DFT results

crystal; space group; system; theory; remark; result
Na3RuH7; P42/mnm; electrons; HSE06 with spin–orbit coupling; -; "maximum S²σ/τ at 300 K 9.9 ×10¹⁰ W/(m K² s); maximum S²σ/τ at 600 K 21 ×10¹⁰ W/(m K² s); maximum S²σ/τ at 900 K 32 ×10¹⁰ W/(m K² s)"
AgTaP2O6(P2O7); P212121, No. 19; -; r²SCAN; has imaginary modes; "most negative vibrational frequency of the lattice -23 cm⁻¹; upper limit of the phonon spectrum 1340 cm⁻¹"
TeS; P1, No. 1; -; r2SCAN and r2SCAN+rVV10; -; largest ωLO among the polar modes 422 cm⁻¹
NdAg2Ge2; I4/mmm, No. 139; -; r²SCAN; -; "pressure dependence ∂νi/∂P of the highest-frequency vibration 5.1 cm-1/GPa; Gruneisen parameter of the highest phonon mode 1.73; minimum Grüneisen coefficient of vibrational modes with wavenumbers of at least 50 cm-1 1.73; modulus of volume elasticity 91 GPa"
AgCd2GaO4; I-42m, No. 121; -; r2SCAN with spin–orbit coupling; The undoped crystal's own electrons and holes change the coefficient by 10 μV/K or more up to 10²⁰ per cm³ at 300 K, up to 10²¹ at 600 K and up to 10²¹ at 900 K, and the second set's often at heavier doping and lower temperature too. Those values, of which some even have their sign reversed, hang on the overlap, and on giving electrons and holes the same relaxation time. r2SCAN can close a real gap. HSE06 gives these bands a gap of 1.07 eV; "ratio of a-axis electrical conductivity to relaxation time at 300 K without doping 1.7 ×10¹⁸ per Ω m s; ratio of a-axis electrical conductivity to relaxation time at 600 K without doping 4.4 ×10¹⁸ per Ω m s; ratio of a-axis electrical conductivity to relaxation time at 900 K without doping 7.7 ×10¹⁸ per Ω m s; ratio of c-axis electrical conductivity to relaxation time at 300 K without doping 2.2 ×10¹⁸ per Ω m s; ratio of c-axis electrical conductivity to relaxation time at 600 K without doping 5.0 ×10¹⁸ per Ω m s; ratio of c-axis electrical conductivity to relaxation time at 900 K without doping 8.2 ×10¹⁸ per Ω m s"
ZnO; F-43m; -; r2SCAN with spin–orbit coupling; The undoped crystal's own electrons and holes change the coefficient by 10 μV/K or more up to 10¹⁸ per cm³ at 900 K, and the second set's often at heavier doping and lower temperature too. Those values hang on the gap, and on giving electrons and holes the same relaxation time. r2SCAN usually makes a gap too narrow. HSE06 gives these bands a gap of 2.39 eV; "Seebeck coefficient S (undoped, DOS scattering, 600 K) -895 μV/K; Seebeck coefficient S (undoped, DOS scattering, 900 K) -582 μV/K"
6H-perovskite Ba3ZnRu2O9; -; calculated at 600 K; r²SCAN; -; "κ_lat 1.7 W/m·K; κL (isotopically pure) 1.7 W/m·K; lattice contribution to the thermal conductivity with 100 nm grains 1.5 W/m·K; thermal diffusivity of the lattice 0.59 mm²/s; isochoric heat capacity per unit volume 2.86 MJ/(m³ K); anharmonic phonon linewidth as a percentage of phonon frequency (weighted by heat capacity) 5.3"
Ca2Ru3O8; C2/m, No. 12; -; r2SCAN and HSE06; -; "ν of the strongest IR band 532 cm⁻¹; intensity of the strongest infrared line 2044 km/mol; total IR intensity 12831 km/mol; largest ωLO among the polar modes 708 cm⁻¹"
KAu(IO3)4; P1, No. 1; calculated at 300 K; r²SCAN; -; "median vg of heat-carrying phonons along the direction of lowest κ 0.89 km/s; median heat-carrier lifetime in the least thermally conductive direction 6.7 ps"
Ru2O5; C2/m; -; r2SCAN and PBEsol+U; -; εs 25.9
Ti3Sn7O20; Cmmm, No. 65; -; r²SCAN; -; "root mean square displacement (RMSD) of Ti along the crystallographic a axis at 298 K 0.066 angstrom; b-axis RMS displacement of Ti at 298 K 0.069 angstrom; rms displacement of Ti along c at 298 K 0.056 angstrom; root mean square displacement (RMSD) of Sn along the crystallographic a axis at 298 K 0.059 angstrom; b-axis RMS displacement of Sn at 298 K 0.060 angstrom; rms displacement of Sn along c at 298 K 0.049 angstrom"
BaCaMgSb2; Cmc21, No. 36; -; r2SCAN and r2SCAN+rVV10; signs depend on the cell's orientation; "r33^el 1.61 pm/V; r51^el 0.61 pm/V; r13^el 0.59 pm/V; r42^el 0.18 pm/V; r23^el 0.18 pm/V"
Na2P2S6; P21/m, No. 11; p-type carriers; r2SCAN with spin–orbit coupling; -; "absolute Seebeck coefficient S(T = 600 K) at doping level N = 1e+18 cm⁻³ 774 μV/K; absolute Seebeck coefficient S(T = 600 K) at doping level N = 1e+19 cm⁻³ 575 μV/K; absolute Seebeck coefficient S(T = 600 K) at doping level N = 1e+20 cm⁻³ 377 μV/K; absolute Seebeck coefficient S(T = 600 K) at doping level N = 1e+21 cm⁻³ 181 μV/K"
Ir2S3; R-3c, No. 167; -; r²SCAN; -; "Fröhlich coupling constant α for electrons 0.056; electron polaron binding energy Ep 2.6 meV; electron-polaron mass m_pol 1.2 m_e; average ħω_LO 46 meV"
BaAsF; Cmcm, No. 63; electron carriers; r2SCAN with spin–orbit coupling; The undoped crystal's own electrons and holes change the coefficient by 10 μV/K or more up to 10²¹ per cm³ at 300 K, up to 10²¹ at 600 K and up to 10²¹ at 900 K, and the second set's often at heavier doping and lower temperature too. Those values, of which some even have their sign reversed, hang on the overlap, and on giving electrons and holes the same relaxation time. r2SCAN can close a real gap. HSE06 gives these bands no gap; "absolute Seebeck coefficient S(T = 300 K) at doping level N = 1e+18 cm⁻³ -2 μV/K; absolute Seebeck coefficient S(T = 300 K) at doping level N = 1e+19 cm⁻³ -2 μV/K; absolute Seebeck coefficient S(T = 300 K) at doping level N = 1e+20 cm⁻³ -5 μV/K; absolute Seebeck coefficient S(T = 300 K) at doping level N = 1e+21 cm⁻³ -2 μV/K"
Ca4Hf4O11; Pm, No. 6; -; r²SCAN; -; formation enthalpy -3.47 eV per atom